* baddeleyite (zirconia), migration of the Sn interstitial, path: the lowest for long-range travel along one line, charge +4: HSE (remark: not checked against measurements) lowest eigenvalue of the saddle-point elastic dipole tensor relative to the orientation-averaged ground state (positive for lattice expansion) -0.3 eV, ΔP<sub>2</sub> (ΔP<sub>1</sub> ≤ ΔP<sub>2</sub> ≤ ΔP<sub>3</sub>), principal values of the saddle-point elastic dipole minus the orientation-averaged ground-state dipole, positive = expansive 4.1 eV, ΔP<sub>max</sub>, largest principal elastic dipole of the transition state after subtracting the orientation-averaged ground-state dipole (positive for dilatation of the crystal) 17.2 eV
* amorphous SiO2 with 4.1 OH per nm², reaction [C2H2N3]* + Ru(EtCp)2 → EtCp* + [C2H2N3]Ru(EtCp) (Ru(EtCp)2 = bis(ethylcyclopentadienyl)ruthenium) at a full inhibitor layer of 1,2,4-triazole (bound by triazole + OH* → C2H2N3* + H2O; 3.4 per nm²), less one molecule per cell,, 1.45 nm² cell: ωB97M-V//r2SCAN+rVV10 (remark: not checked against measurements; one patch of a glass that a learned potential made; the slab has a lower form) reaction energy between isolated reactants and isolated products 2.71 eV
* gas-phase reaction Nb2I10 → 2 NbI5: PBE0-D3(BJ) (remark: not checked against measurements) ΔH<sub>diss</sub> at 298 K 74.3 kJ/mol, ΔS<sub>rxn</sub> (298 K, 1 bar) 205 J/(mol K)
* the reaction HCl* → Cl* + H* on Al-terminated RuAl(100): harmonic transition-state theory on rev-vdW-DF2 (remark: this method missed its lab check on barriers; no saddle was found on the path) log10 of the rate constant of the forward reaction in s⁻¹ at 200 °C 11.8, log10 of the rate constant of the forward reaction in s⁻¹ at 300 °C 12.2, log10 of the rate constant of the forward reaction in s⁻¹ at 400 °C 12.6, base-10 logarithm of the per-site reverse rate constant in s⁻¹ at 300 °C and unit coverages -3.0, log₁₀ of the surface reaction probability per collision from the gas phase at 300 °C -0.1
* isolated system of one neutral helium atom and one neutral lead atom, lowest-energy electronic solution found, head-on encounter, energy as E<sub>CM</sub>: scalar-relativistic LDA (remark: not checked against measurements) r<sub>min</sub>(E = 300 eV) 0.4941 Å, r<sub>min</sub>(E = 1000 eV) 0.3129 Å, r<sub>min</sub>(E = 3000 eV) 0.1894 Å
* polar orthorhombic (Pca21) Hf<sub>0.5</sub>Zr<sub>0.5</sub>O<sub>2</sub> with Gd on 3.12% of the cation sites and Ta on 3.12% of the cation sites, zero stress, single Hf<sub>15</sub>Zr<sub>15</sub>GdTaO<sub>64</sub> SQS cell, homogeneous polarization switching with polar and spacer layers interchanged: r²SCAN (remark: not checked against measurements) energy offset of the reversed-polarization state from the starting state, without dopant migration 0.0 meV per formula unit, half the switched polarization along c 51.3 μC cm⁻²
* antipolar orthorhombic (Pbca) Hf<sub>0.5</sub>Zr<sub>0.5</sub>O<sub>2</sub> doped with 3.12 cat.% Ca, charge-compensated by oxygen vacancies on 1.56% of the O sites, coherent with the (111) plane of the polar phase at +1% biaxial strain, in its own most stable orientation, one SQS supercell (Zr<sub>16</sub>Hf<sub>15</sub>CaO<sub>63</sub>): r2SCAN+rVV10 mean atomic charge of Ca from Bader analysis 1.59 e, mean atomic charge of Hf from Bader analysis 2.73 e, mean atomic charge of Zr from Bader analysis 2.69 e, mean atomic charge of O from Bader analysis -1.36 e
* zincblende AlN with 16.7% Er cation substitution, zero external stress, random alloy modelled by one Al<sub>40</sub>Er<sub>8</sub>N<sub>48</sub> SQS: r²SCAN (remark: the same calculation in HSE06 missed its lab check; 4f levels left out) calculated band gap (counting any defect levels) 3.44 eV
* 4H-silicon carbide in P6<sub>3</sub>mc, No. 186, F replacing C, substitutional site 2b, coordination number 4 with Si ligands, mean bond length at the site 1.88 Å: DD-RSH-CAM (remark: a charge may not be stable) charge-state transition level (+3/+2) referenced to the VBM 1.26 eV, charge-state transition level (+3/+2) under the CBM 2.07 eV, charge-state transition level (+2/+1) referenced to the VBM 1.27 eV, charge-state transition level (+2/+1) under the CBM 2.07 eV
* gas-phase dissociative ionization e⁻ + Si(NMe2)2(OH) → Si(NMe2)2⁺ + OH + 2 e⁻: B2GP-PLYP-D3(BJ)//ωB97X-D3(BJ) (remark: not checked against measurements) minimum energy thermochemically required for the reaction at 0 K 10.83 eV
* N_Se defect in freestanding single-layer 2H-WSe<sub>2</sub> at −2% biaxial strain: HSE (remark: such values missed their lab check) acceptor ionization energy (0/−1) 0.76 eV, charge-state transition level (0/−1) under the CBM 1.39 eV, vacuum-referenced (0/-1) charge transition level -4.64 eV
* 3-atom Cu cluster on bare NiSi(010), in the setting Pnma, whose b is the shortest axis, lowest-energy motif found, surface reactions not excluded: r2SCAN+rVV10 (remark: it reacts with the surface, and a lower structure may well be missing; the thin slab distorts; the surface is metastable, as it has a lower form) shortest Cu-Cu internuclear distance in the cluster 2.50 Å, shortest adsorbate–Si(surface) distance 2.31 Å, net Bader charge of the cluster -0.09 e, net spin magnetisation of the cluster by Hirshfeld partitioning 0.0 μB, cluster adhesion energy referenced to the unrelaxed gas-phase cluster in its supported shape (positive means bound) 9.92 eV
* gaseous BBr3(CO), name: tribromo(carbonyl)boron: binary-encounter-Bethe (BEB) theory on Hartree-Fock orbitals with an ωB97M-V threshold (remark: not checked against measurements) electron-impact TICS at 12 eV 0.516 Å², electron-impact TICS at 15 eV 2.81 Å², electron-impact TICS at 20 eV 6.54 Å², electron-impact TICS at 30 eV 11.3 Å², electron-impact TICS at 50 eV 15.0 Å², electron-impact TICS at 70 eV 15.5 Å²
* 2×2 Al adatom structure of clean AlN(000-1), reaction H2O(g) → OH* + H* (dissociative adsorption; OH goes to the Al adatom and H to the N rest atom) at an adatom and the nearest rest atom (bare Al and bare N), surface cell area 1.00 nm²: ωB97M-V//r2SCAN+rVV10 (remark: not checked against measurements) binding energy before reaction (negative if bound) -1.52 eV, reaction energy with the separated reactants as the zero of energy, to the product -3.85 eV
* dissociation of adsorbed Si<sub>2</sub>Cl<sub>6</sub> into 2 adsorbed SiCl<sub>3</sub> on the Si-terminated Mo<sub>3</sub>Si(110) surface: RPBE//rev-vdW-DF2 (remark: only an estimate, as no saddle converged; the reactant is unbound in this method, so this means little) intrinsic activation energy of the surface step, from the adsorbed reactant 0.69 eV
* a-InGaZnO<sub>4</sub> (cooled at 3 K/ps) with interstitial O, at a site where it rests at charge 0 as a peroxide ion, with O bonded to Ga at 1.89 Å, Zn at 2.01 Å, Ga at 2.27 Å, and O bonded to Ga at 1.96 Å, Zn at 2.26 Å, Fermi level at the conduction band minimum, against ½O2: HSE (remark: a learned potential made the glass; not checked against measurements, and a related check on crystals missed; one site in one model) defect formation energy, q = 0 1.23 eV, defect formation energy, q = -2 -0.73 eV
* β-gallium oxide, Mg interstitial: r2SCAN with HSE06 band edges (remark: a further charge may be stable; a lower state may be missing) most positive thermodynamically stable charge state 2 e, lowest stable defect charge state 0.00 e
* polar orthorhombic (Pca21) ZrO<sub>2</sub> with Al on 9.38% of the cation sites and V on 9.38% of the cation sites, fully relaxed (zero stress), one Zr<sub>26</sub>Al<sub>3</sub>V<sub>3</sub>O<sub>64</sub> SQS realization, single ferroelectric domain, Voigt axes 1 ∥ long lattice vector and 3 ∥ P counted from fluorite: r²SCAN (remark: not checked against measurements; the polar phase is strongly distorted) e31 -3.95 C m⁻², e32 -2.02 C m⁻², e15 -0.96 C m⁻², e24 1.03 C m⁻²
* TiN in Fm-3m, F migration by the interstitial mechanism, under 1 bar each of HF and H2, as if the solution stayed dilute and no compound formed: r2SCAN + harmonic transition-state theory (remark: not checked against measurements) log₁₀ of the permeability Φ (atoms m⁻¹ s⁻¹) at 100 °C -66.6, log₁₀ of the permeability Φ (atoms m⁻¹ s⁻¹) at 400 °C -29.0, log₁₀ of the permeability Φ (atoms m⁻¹ s⁻¹) at 800 °C -11.4
* copper dialuminide in I4/mcm, No. 140, hop of a host Al atom into an adjacent Al vacancy, d = 2.7 Å, Δ(x, y, z) = (-0.32, -0.32, 0) in fractional coordinates: RPBE (remark: not checked against measurements) saddle-point energy relative to the initial state 0.42 eV
* aqueous [Pd(OH)(H2O)3]⁺, square planar, singlet: ωB97M-V/SMD//B3LYP-D4 with no outer waters highest occupied MO energy -9.910 eV, LUMO eigenvalue (state may have diffuse character) -0.256 eV, implicit solvation energy -346.9 kJ/mol, dipole moment about the center of mass 6.97 D
* a-InGaZnO (In:Ga:Zn = 5:1:3), O atom (of a hydroxyl; neighbours In at 2.18 Å (which has 6 O), Zn at 2.20 Å (6 O), In at 2.25 Å (6 O); H at 0.978 Å; 0.98 Å from the defect) at interstitial H (charge +1; as a hydroxyl; nearest metals In at 2.6 Å, Zn at 2.6 Å, In at 2.6 Å, In at 2.6 Å and In at 2.7 Å): r²SCAN (remark: such values missed their lab check; a learned potential made the glass) C_Q(¹⁷O) -5.01 MHz, EFG asymmetry parameter η 0.16
* the reaction Al(CH3O)I2* → AlI2* + CH3O* on Al-terminated Al3Ta(110): optB88-vdW//rev-vdW-DF2 (remark: this method puts whole depositions too far uphill) reaction energy at infinite separation of the adsorbed species 0.75 eV
* the gas-phase dissociation Ta(NtBu)Br3 → Ta(NtBu)Br2 + Br: B2GP-PLYP-D3(BJ)//ωB97X-D3(BJ) (remark: not checked against measurements) bond dissociation energy (BDE) at 0 K 4.42 eV
* wurtzite-type Al<sub>0.67</sub>Sc<sub>0.33</sub>N with indium substituted on 12.5% of the cation sites, zero external stress, random alloy modelled by one Al<sub>26</sub>Sc<sub>16</sub>In<sub>6</sub>N<sub>48</sub> SQS: HSE static relative permittivity ε<sub>r</sub> normal to c at constant strain 9.59, clamped static relative permittivity along the c axis 12.95
* clean C54-TiSi<sub>2</sub>(001) slab, F atom (bonded to Ti of the surface) of reacted WF6 (split into F4W (on Si and Ti), F (on Si and Ti) and F (on Ti)), adsorbed at an areal density of 0.64/nm²: r2SCAN on r2SCAN+rVV10 geometries (remark: the thin slab distorts; the surface is metastable, as it has a lower form; other products may be lower) ground-state Bader charge of F -0.66 e, Bader charge of F with the core hole (hole charge included) 0.00 e, screening electrons gained by the adsorbate with the core hole (Bader count, which overstates charge transfer) 0.44
* acetylacetone (enol) adsorbed on bare monoclinic HfO2(-111), coverage 0.76 per nm², reacted: split into C5H7O2 (on Hf) and H (on O), 1 O-H bond opened: RPBE-D3//r2SCAN+rVV10 (remark: other products may be lower) ΔE<sub>ads</sub>, reactive, from the gas phase (exothermic < 0) -2.21 eV
* Cu atom inserted into amorphous SiO<sub>2</sub>, averaged over the lowest-energy site in each cell: PBEsol on r2SCAN geometries (remark: not checked against measurements; a learned potential made the glass) charge-state transition level (+1/−1) referenced to the VBM 3.86 eV
* splitting of CH<sub>3</sub>C(O)<sub>2</sub>CC(C)O* into co-products CH<sub>3</sub>C(O)O* and CC(C)O* on the (110) face of molybdenum: harmonic transition-state theory on RPBE//rev-vdW-DF2 log10 of the rate constant of the forward reaction in s⁻¹ at 200 °C 7.7, log10 of the rate constant of the forward reaction in s⁻¹ at 300 °C 8.7, log10 of the rate constant of the forward reaction in s⁻¹ at 400 °C 9.4, base-10 logarithm of the per-site reverse rate constant in s⁻¹ at 300 °C and unit coverages 7.3
* gas-phase dissociation Sn(hmds)⁻ → Sn + hmds⁻, hmds: bis(trimethylsilyl)amido: ωB97M-V//ωB97X-D3(BJ) (remark: not checked against measurements; an atom's spin-orbit lowering may be too small) 0 K dissociation energy 1.69 eV
* V_Si near the interface of 4H-SiC with SiO<sub>2</sub> on both polar c-plane faces, 0.7 Å into the 4H-SiC from interface 1, the Si face, (0001), of 4H-SiC against SiO2, at a site bonded to 3 C + 1 O, Fermi level at the VBM of 4H-SiC, against Si: HISS (remark: one site in one model; includes a wider rearrangement of the stack; its rebonding leaves an atom further out short of a bond; a broken-symmetry spin state; not checked against measurements) formation energy (q = -1) 10.13 eV
* [Ru(C<sub>2</sub>H<sub>3</sub>O<sub>2</sub>)(H<sub>2</sub>O)<sub>5</sub>]²⁺ in aqueous solution, octahedral, doublet, ligand bound by 1 carboxyl O; ligand, in any protonation state: acetate: ωB97M-V/SMD//B3LYP-D4 with no outer waters highest occupied MO energy -10.106 eV, LUMO eigenvalue (state may have diffuse character) -1.476 eV, implicit solvation energy -962.3 kJ/mol, dipole moment about the center of mass 14.80 D